Simulation summary

formula; case; method; remark; shortest interfacial S-Ir bond, adsorbate S to substrate Ir [Å]
adsorbed H2S on bare Ir(111); not dissociated, surface concentration 0.98E14 cm-2; rev-vdW-DF2; at best metastable, as a reacted form is lower in r2SCAN+rVV10; 2.34